Relaxed structures from a DFT study of Pd on Si's site at the Lomer edge dislocation in Si (Fd-3m)

They can include metastable forms and reference structures, such as a clean host or a free molecule. Learned potentials proposed many of the starting structures, and made any amorphous part.

The defect in the dipole's cell (PdSi559, charge -1, net moment 1 μB), relaxed in r2SCAN:
560
Lattice="19.118 -19.3038 -1.9265 19.1181 19.3038 1.9234 0 0 15.3992" pbc="T T T"
Si 29.314 -4.558 -0.172
Si 19.205 -17.245 0
Si 21.219 -15.863 0
Si 17.396 -15.836 0.003
Si 15.891 -11.684 -0.001
Si 19.628 -11.738 0
Si 23.467 -11.73 0
Si 12.125 -11.562 -0.001
Si 25.444 -10.366 -0.001
Si 14.047 -10.297 0
Si 17.779 -10.321 -0.001
Si 21.549 -10.343 -0.001
Si 8.274 -6.475 0.001
Si 12.112 -6.474 0
Si 15.821 -6.312 0
Si 19.523 -6.194 0
Si 23.39 -6.161 -0.002
Si 27.351 -6.013 -0.029
Si 31.275 -6.015 -0.027
Si 10.193 -5.239 0
Si 6.492 -5.024 0.001
Si 13.894 -5.024 0
Si 17.57 -4.815 -0.001
Si 21.383 -4.803 -0.003
Si 25.272 -4.726 -0.021
Si 33.353 -4.728 -0.02
Si 9.003 -1.243 0
Si 11.383 -1.244 0.001
Si 5.417 -0.762 0.001
Si 14.969 -0.762 0
Si 1.551 -0.704 0.002
Si 18.836 -0.704 0
Si 22.703 -0.657 -0.002
Si 35.92 -0.657 -0.003
Si 26.618 -0.557 -0.048
Si 32.006 -0.557 -0.046
Si 29.312 -3.081 1.817
Si 18.85 -18.591 1.924
Si 17.583 -14.483 1.927
Si 21.396 -14.492 1.925
Si 19.532 -13.104 1.926
Si 23.396 -13.131 1.925
Si 15.822 -12.997 1.924
Si 10.193 -9.017 1.925
Si 14.047 -9.014 1.926
Si 17.779 -8.985 1.925
Si 21.549 -8.952 1.924
Si 25.449 -8.923 1.919
Si 29.312 -8.91 1.916
Si 8.263 -7.75 1.926
Si 12.124 -7.75 1.925
Si 15.889 -7.625 1.925
Si 19.622 -7.562 1.924
Si 23.464 -7.563 1.921
Si 27.374 -7.465 1.907
Si 10.193 -3.992 1.925
Si 6.584 -3.722 1.925
Si 13.803 -3.722 1.925
Si 17.384 -3.458 1.924
Si 21.21 -3.432 1.922
Si 25.16 -3.337 1.912
Si 33.464 -3.338 1.913
Si 8.505 -2.477 1.925
Si 11.881 -2.478 1.926
Si 4.989 -2.097 1.926
Si 15.397 -2.096 1.924
Si 19.192 -2.05 1.923
Si 23.05 -2.015 1.919
Si 35.572 -2.015 1.918
Si 27.046 -1.878 1.889
Si 31.577 -1.879 1.891
Si 7.941 1.9 1.926
Si 12.445 1.899 1.926
Si 3.942 2.026 1.926
Si 16.444 2.026 1.925
Si 20.301 2.059 1.925
Si 24.09 2.103 1.924
Si 34.534 2.104 1.924
Si 27.622 2.459 1.906
Si 31.002 2.458 1.907
Si 10.193 3.117 1.926
Si 6.046 3.348 1.926
Si 14.339 3.347 1.926
Si 18.285 3.441 1.926
Si 22.11 3.467 1.928
Si 25.702 3.712 1.921
Si 32.921 3.712 1.92
Si 29.312 3.975 1.916
Si 8.257 7.491 1.925
Si 12.13 7.491 1.925
Si 16.037 7.572 1.927
Si 19.878 7.565 1.925
Si 23.614 7.62 1.923
Si 27.381 7.741 1.923
Si 10.193 8.935 1.923
Si 14.06 8.938 1.926
Si 17.956 8.96 1.925
Si 21.725 8.983 1.924
Si 25.458 9.006 1.924
Si 29.311 9.007 1.923
Si 23.684 12.992 1.925
Si 16.116 13.142 1.925
Si 19.981 13.109 1.926
Si 18.122 14.501 1.923
Si 21.934 14.488 1.924
Si 19.199 -17.248 3.849
Si 21.216 -15.864 3.849
Si 17.388 -15.843 3.849
Si 15.89 -11.685 3.85
Si 19.629 -11.736 3.849
Si 23.471 -11.725 3.848
Si 12.123 -11.566 3.85
Si 25.45 -10.356 3.847
Si 14.045 -10.3 3.85
Si 17.779 -10.322 3.85
Si 21.55 -10.341 3.849
Si 12.113 -6.473 3.85
Si 15.824 -6.311 3.849
Si 19.528 -6.193 3.848
Si 23.396 -6.16 3.846
Si 27.35 -6.022 3.835
Si 31.273 -6.022 3.836
Si 10.193 -5.238 3.85
Si 13.896 -5.024 3.85
Si 17.575 -4.815 3.848
Si 21.391 -4.803 3.847
Si 25.285 -4.729 3.841
Si 33.338 -4.73 3.842
Si 29.312 -4.558 3.8
Si 9.002 -1.243 3.85
Si 14.973 -0.763 3.849
Si 18.845 -0.707 3.849
Si 22.719 -0.666 3.847
Si 35.904 -0.666 3.846
Si 26.665 -0.549 3.836
Si 31.96 -0.548 3.837
Si 12.839 0.548 3.85
Si 16.78 0.671 3.849
Si 20.655 0.713 3.848
Si 24.528 0.767 3.845
Si 34.096 0.768 3.845
Si 28.12 1.242 3.843
Si 30.503 1.242 3.844
Si 25.609 5.016 3.845
Si 33.014 5.016 3.845
Si 29.312 5.223 3.842
Si 23.682 6.306 3.848
Si 27.394 6.463 3.847
Si 31.23 6.464 3.846
Si 21.726 10.319 3.85
Si 25.458 10.29 3.85
Si 14.057 10.38 3.846
Si 16.041 11.739 3.848
Si 19.882 11.741 3.85
Si 23.616 11.679 3.849
Si 12.132 11.837 3.835
Si 22.12 15.845 3.849
Si 18.294 15.872 3.848
Si 20.312 17.254 3.848
Si 8.273 -6.474 3.85
Si 6.49 -5.024 3.85
Si 11.384 -1.244 3.85
Si 5.412 -0.763 3.851
Si 1.542 -0.707 3.85
Si 7.547 0.548 3.85
Si 3.606 0.671 3.851
Si 10.193 4.58 3.851
Si 6.171 4.747 3.85
Si 14.215 4.746 3.851
Si 18.108 4.811 3.851
Si 21.923 4.82 3.852
Si 8.232 6.044 3.85
Si 12.154 6.044 3.851
Si 16.108 6.172 3.852
Si 19.973 6.199 3.851
Si 17.956 10.35 3.85
Si 18.85 -18.591 5.774
Si 17.582 -14.484 5.771
Si 21.397 -14.492 5.772
Si 19.532 -13.104 5.772
Si 23.397 -13.129 5.772
Si 15.822 -12.998 5.775
Si 10.193 -9.016 5.774
Si 14.047 -9.013 5.774
Si 17.781 -8.984 5.774
Si 21.552 -8.949 5.773
Si 25.452 -8.919 5.773
Si 29.311 -8.911 5.773
Si 8.262 -7.75 5.775
Si 12.124 -7.749 5.774
Si 15.89 -7.625 5.774
Si 19.624 -7.56 5.773
Si 23.468 -7.56 5.773
Si 27.379 -7.463 5.773
Si 10.193 -3.992 5.775
Si 6.583 -3.722 5.775
Si 13.803 -3.722 5.774
Si 17.386 -3.458 5.774
Si 21.213 -3.433 5.773
Si 25.162 -3.339 5.773
Si 33.462 -3.34 5.773
Si 29.312 -3.101 5.773
Si 8.504 -2.477 5.774
Si 11.881 -2.478 5.775
Si 4.987 -2.098 5.775
Si 15.399 -2.097 5.774
Si 19.195 -2.051 5.774
Si 23.054 -2.017 5.773
Si 35.569 -2.017 5.773
Si 27.054 -1.888 5.773
Si 31.569 -1.888 5.774
Si 7.939 1.899 5.775
Si 12.446 1.899 5.775
Si 3.94 2.025 5.775
Si 16.447 2.025 5.774
Si 20.306 2.056 5.774
Si 24.104 2.096 5.774
Si 34.52 2.097 5.773
Si 27.623 2.471 5.773
Si 31 2.47 5.773
Si 10.193 3.117 5.775
Si 6.045 3.348 5.775
Si 14.341 3.347 5.775
Si 18.289 3.44 5.775
Si 22.117 3.46 5.774
Si 25.702 3.718 5.773
Si 32.921 3.718 5.773
Si 29.312 3.986 5.773
Si 8.258 7.496 5.773
Si 12.129 7.496 5.774
Si 16.034 7.578 5.775
Si 19.876 7.567 5.775
Si 23.614 7.619 5.774
Si 27.382 7.737 5.774
Si 10.193 8.944 5.771
Si 14.055 8.947 5.774
Si 17.954 8.961 5.775
Si 21.726 8.982 5.774
Si 25.46 9.004 5.774
Si 29.311 9.006 5.773
Si 23.681 12.993 5.774
Si 16.11 13.143 5.773
Si 19.976 13.11 5.774
Si 18.113 14.501 5.773
Si 21.929 14.488 5.774
Si 19.204 -17.245 7.697
Si 21.219 -15.863 7.697
Si 17.395 -15.837 7.695
Si 15.891 -11.684 7.699
Si 19.628 -11.738 7.697
Si 23.47 -11.726 7.697
Si 12.125 -11.563 7.699
Si 25.449 -10.357 7.698
Si 14.047 -10.297 7.698
Si 17.779 -10.321 7.698
Si 21.549 -10.342 7.697
Si 8.273 -6.474 7.7
Si 12.113 -6.474 7.699
Si 15.823 -6.311 7.699
Si 19.528 -6.193 7.698
Si 23.396 -6.16 7.7
Si 27.35 -6.022 7.711
Si 31.273 -6.022 7.711
Si 10.193 -5.239 7.699
Si 6.491 -5.024 7.699
Si 13.896 -5.024 7.699
Si 17.574 -4.815 7.699
Si 21.391 -4.803 7.7
Si 25.285 -4.729 7.704
Si 33.338 -4.73 7.705
Si 29.312 -4.559 7.746
Si 9.002 -1.243 7.699
Si 11.384 -1.244 7.7
Si 5.412 -0.764 7.7
Si 14.973 -0.763 7.699
Si 1.542 -0.707 7.7
Si 18.845 -0.707 7.699
Si 22.72 -0.666 7.7
Si 35.904 -0.666 7.699
Si 26.665 -0.549 7.71
Si 31.959 -0.548 7.71
Si 7.546 0.548 7.699
Si 12.839 0.548 7.699
Si 3.605 0.671 7.7
Si 16.78 0.671 7.699
Si 20.655 0.713 7.699
Si 24.528 0.767 7.702
Si 34.096 0.767 7.701
Si 28.12 1.242 7.702
Si 30.503 1.242 7.703
Si 10.193 4.581 7.699
Si 6.172 4.748 7.699
Si 14.214 4.748 7.699
Si 18.107 4.812 7.699
Si 21.923 4.82 7.696
Si 25.609 5.015 7.701
Si 33.014 5.015 7.701
Si 29.312 5.223 7.704
Si 8.232 6.047 7.699
Si 12.153 6.047 7.699
Si 16.107 6.174 7.699
Si 19.973 6.199 7.697
Si 23.682 6.306 7.699
Si 27.394 6.463 7.7
Si 31.23 6.463 7.7
Si 21.724 10.32 7.698
Si 25.457 10.29 7.698
Si 14.053 10.384 7.7
Si 17.953 10.353 7.7
Si 16.037 11.743 7.7
Si 19.88 11.743 7.699
Si 23.614 11.679 7.698
Si 12.126 11.841 7.7
Si 22.118 15.845 7.699
Si 18.291 15.87 7.699
Si 20.309 17.253 7.699
Si 18.86 -18.588 9.623
Si 17.583 -14.483 9.623
Si 21.397 -14.492 9.622
Si 19.532 -13.104 9.622
Si 23.396 -13.131 9.621
Si 15.823 -12.997 9.624
Si 10.193 -9.016 9.624
Si 14.047 -9.013 9.623
Si 17.779 -8.985 9.623
Si 21.549 -8.952 9.622
Si 25.448 -8.924 9.626
Si 29.311 -8.91 9.63
Si 8.262 -7.75 9.624
Si 12.124 -7.749 9.624
Si 15.89 -7.625 9.623
Si 19.622 -7.562 9.623
Si 23.464 -7.564 9.624
Si 27.373 -7.466 9.638
Si 10.193 -3.992 9.624
Si 6.583 -3.722 9.624
Si 13.803 -3.722 9.624
Si 17.384 -3.458 9.623
Si 21.21 -3.432 9.625
Si 25.16 -3.338 9.633
Si 33.464 -3.338 9.634
Si 8.505 -2.477 9.624
Si 11.881 -2.478 9.624
Si 4.988 -2.097 9.625
Si 15.397 -2.096 9.624
Si 19.192 -2.05 9.624
Si 23.05 -2.015 9.628
Si 35.572 -2.015 9.627
Si 7.941 1.9 9.623
Si 12.445 1.899 9.623
Si 3.942 2.026 9.624
Si 16.444 2.026 9.623
Si 20.3 2.059 9.622
Si 24.09 2.103 9.623
Si 34.533 2.103 9.622
Si 27.622 2.459 9.639
Si 31.001 2.458 9.64
Si 10.193 3.117 9.623
Si 6.046 3.349 9.623
Si 14.339 3.348 9.623
Si 18.285 3.441 9.623
Si 22.109 3.467 9.62
Si 25.702 3.712 9.626
Si 32.921 3.712 9.625
Si 29.312 3.974 9.631
Si 8.258 7.496 9.625
Si 12.128 7.495 9.625
Si 16.034 7.577 9.624
Si 19.877 7.565 9.623
Si 23.613 7.619 9.623
Si 27.38 7.741 9.623
Si 10.193 8.943 9.627
Si 14.055 8.947 9.625
Si 17.955 8.96 9.623
Si 21.725 8.983 9.623
Si 25.458 9.006 9.623
Si 29.311 9.007 9.623
Si 23.681 12.993 9.623
Si 16.11 13.143 9.627
Si 19.976 13.11 9.624
Si 18.113 14.501 9.626
Si 21.929 14.488 9.624
Si 29.312 -3.081 9.729
Si 27.046 -1.878 9.656
Si 31.577 -1.879 9.657
Si 19.205 -17.244 11.548
Si 21.22 -15.862 11.548
Si 17.395 -15.837 11.548
Si 15.891 -11.684 11.549
Si 19.628 -11.738 11.548
Si 23.467 -11.73 11.546
Si 12.125 -11.562 11.549
Si 25.444 -10.366 11.546
Si 14.047 -10.297 11.549
Si 17.779 -10.321 11.549
Si 21.549 -10.343 11.548
Si 8.274 -6.475 11.549
Si 12.113 -6.474 11.549
Si 15.821 -6.312 11.548
Si 19.523 -6.194 11.547
Si 23.39 -6.161 11.547
Si 10.193 -5.239 11.549
Si 6.492 -5.024 11.549
Si 13.894 -5.024 11.549
Si 17.57 -4.815 11.548
Si 21.383 -4.803 11.55
Si 9.003 -1.243 11.549
Si 11.383 -1.244 11.549
Si 5.416 -0.762 11.549
Si 14.969 -0.762 11.548
Si 1.551 -0.705 11.549
Si 18.836 -0.705 11.548
Si 22.703 -0.657 11.549
Si 35.92 -0.658 11.549
Si 7.549 0.549 11.549
Si 12.836 0.549 11.548
Si 3.611 0.672 11.549
Si 16.775 0.673 11.548
Si 20.644 0.716 11.547
Si 24.512 0.777 11.545
Si 34.111 0.776 11.545
Si 10.193 4.579 11.549
Si 6.171 4.747 11.548
Si 14.215 4.746 11.549
Si 18.108 4.811 11.548
Si 21.923 4.82 11.547
Si 25.608 5.016 11.55
Si 33.014 5.016 11.549
Si 29.312 5.23 11.549
Si 8.232 6.044 11.549
Si 12.154 6.043 11.549
Si 16.108 6.172 11.548
Si 19.973 6.199 11.548
Si 23.682 6.306 11.548
Si 27.392 6.466 11.548
Si 31.232 6.466 11.547
Si 17.956 10.35 11.549
Si 21.725 10.319 11.548
Si 25.457 10.29 11.548
Si 19.882 11.741 11.549
Si 23.615 11.679 11.548
Si 22.12 15.845 11.549
Si 20.312 17.254 11.549
Si 27.349 -6.015 11.573
Si 31.273 -6.015 11.575
Si 25.271 -4.726 11.566
Si 33.352 -4.728 11.567
Si 26.617 -0.556 11.592
Si 32.004 -0.558 11.594
Si 28.115 1.209 11.559
Si 30.507 1.208 11.559
Si 14.056 10.38 11.553
Si 16.041 11.739 11.551
Si 12.131 11.838 11.565
Si 18.294 15.872 11.551
Si 29.311 -4.559 11.718
Si 18.86 -18.588 13.475
Si 17.583 -14.483 13.474
Si 21.397 -14.493 13.473
Si 19.532 -13.104 13.474
Si 23.396 -13.131 13.473
Si 15.823 -12.997 13.473
Si 10.193 -9.016 13.474
Si 14.047 -9.013 13.474
Si 17.779 -8.985 13.474
Si 21.548 -8.952 13.473
Si 25.44 -8.936 13.472
Si 29.312 -8.918 13.473
Si 8.262 -7.749 13.475
Si 12.124 -7.749 13.474
Si 15.889 -7.624 13.474
Si 19.621 -7.561 13.473
Si 23.463 -7.565 13.473
Si 27.36 -7.489 13.472
Si 10.193 -3.993 13.474
Si 6.589 -3.723 13.475
Si 13.797 -3.723 13.474
Si 17.367 -3.459 13.473
Si 21.171 -3.432 13.473
Si 25.078 -3.305 13.472
Si 33.546 -3.308 13.473
Pd 29.313 -2.941 13.472
Si 8.507 -2.477 13.474
Si 11.879 -2.478 13.475
Si 4.999 -2.096 13.475
Si 15.387 -2.096 13.473
Si 19.168 -2.05 13.473
Si 22.996 -2.018 13.473
Si 26.999 -1.964 13.471
Si 31.626 -1.966 13.475
Si 35.627 -2.018 13.473
Si 7.941 1.9 13.474
Si 12.445 1.899 13.474
Si 3.943 2.026 13.474
Si 16.444 2.026 13.474
Si 20.3 2.059 13.473
Si 24.09 2.103 13.473
Si 34.534 2.104 13.472
Si 27.627 2.465 13.472
Si 30.996 2.464 13.473
Si 10.193 3.117 13.474
Si 6.047 3.348 13.474
Si 14.339 3.347 13.474
Si 18.285 3.441 13.474
Si 22.11 3.466 13.473
Si 25.703 3.711 13.473
Si 32.92 3.711 13.472
Si 29.312 3.984 13.473
Si 8.257 7.491 13.474
Si 12.13 7.49 13.474
Si 16.037 7.573 13.473
Si 19.878 7.565 13.474
Si 23.613 7.62 13.473
Si 27.38 7.741 13.473
Si 10.193 8.935 13.476
Si 14.06 8.938 13.473
Si 17.956 8.959 13.474
Si 21.725 8.983 13.473
Si 25.458 9.006 13.473
Si 29.311 9.007 13.473
Si 23.683 12.992 13.472
Si 16.116 13.141 13.474
Si 19.981 13.109 13.473
Si 18.121 14.501 13.476
Si 21.934 14.488 13.474
Si 7.549 0.549 15.4
Si 12.836 0.549 15.399
Si 3.611 0.672 15.4
Si 16.775 0.673 15.399
Si 20.644 0.716 15.4
Si 24.512 0.776 15.401
Si 34.112 0.777 15.401
Si 28.115 1.209 15.386
Si 30.508 1.208 15.387
Si 10.193 4.579 15.399
Si 6.171 4.746 15.399
Si 14.215 4.745 15.399
Si 18.108 4.811 15.399
Si 21.923 4.82 15.399
Si 25.609 5.016 15.396
Si 33.014 5.016 15.396
Si 29.312 5.23 15.397
Si 8.231 6.043 15.399
Si 12.155 6.042 15.399
Si 16.108 6.171 15.399
Si 19.973 6.199 15.399
Si 23.682 6.306 15.398
Si 27.392 6.466 15.398
Si 31.232 6.466 15.397
Si 17.957 10.35 15.399
Si 21.725 10.319 15.398
Si 25.458 10.291 15.398
Si 14.065 10.367 15.399
Si 16.042 11.738 15.399
Si 19.882 11.742 15.399
Si 23.615 11.68 15.398
Si 12.145 11.815 15.4
Si 22.137 15.844 15.399
Si 18.334 15.872 15.399
Si 20.336 17.254 15.398
